In3Na5O4 [Pmm2, No. 25] by DFT (PBEsol) → near-Fermi-level density of states (DOS, window half-width ≈ 0.4 eV) 0.133 states/eV per atom
cubic BaZrO3 [Pm-3m] by r2SCAN meta-GGA (remark: doubtful) → harmonic mean of the directional hole effective masses 1.270 m_e
γ-TiAl by DFT (PBEsol) → lowest optical phonon frequency at Γ (imaginary shown as negative) 271.7 cm-1
Cu2AlSe2 [I4/mmm, No. 139] by r2SCAN meta-GGA → near-Fermi-level density of states (DOS, window half-width ≈ 0.2 eV) 0.333 states/eV per atom
VPt3Se8 [P-3m1, No. 164], [1-100] axis strained by +2%, remaining dimensions unchanged by DFT (PBE) → near-Fermi-level density of states (DOS, window half-width ≈ 0.4 eV) 0.386 states/eV per atom, spin polarization around the Fermi energy 44.36 %, maximum atom-resolved spin moment 2.090 μB
Fe2OF3 [Amm2, No. 38] by DFT (PBEsol) → calculated electronic band gap 0.00 eV
CrSb3Fe2O9 [C2/m] by PBE+U → maximum atom-resolved spin moment 4.210 μB
WMo3 [R-3m] by DFT (PBE) → cell volume per atom 15.8 Å3/atom